DFT results

LiICl (P1) was studied in HISS, where its computed smallest direct gap equals 3.148 eV.
Within rSCAN, CaCN₂ (#194) is found to have a computed smallest direct gap of 3.881 eV.
Within CAM-B3LYP, Au2CdSiSe3Te (Cm) is found to have a computed smallest direct gap of 3.115 eV.
Sn₃Pb₃S₂Se₄ (#5) (biaxially strained by -0.5% in the (010) plane) was studied in r²SCAN+SOC (remark: doubtful: the gap is so narrow that the bands may be crossed or inverted), where its computed smallest direct gap equals 0.028 eV.
Within HSE06+D3(BJ), AsOF (Pna21) (+3% uniaxial strain along [001], other dimensions held) is found to have a computed smallest direct gap of 5.581 eV, an energy relative to the unstrained cell of 1.123 meV/atom and a uniaxial stress, positive in tension of 0.693 GPa.
La₂GeMoO₈ (#82) (biaxially strained by +2.4% in the (001) plane) was studied in revM06, where its computed smallest direct gap equals 6.124 eV.
ordered In₀.₅Al₀.₅Se (#9) was studied in mTASK, where its computed smallest direct gap equals 1.724 eV.
Within r²SCAN+D3(BJ)-ATM+SOC, Hf₂PtSe₃Te₃ (#8) is found to have a computed smallest direct gap of 0.368 eV.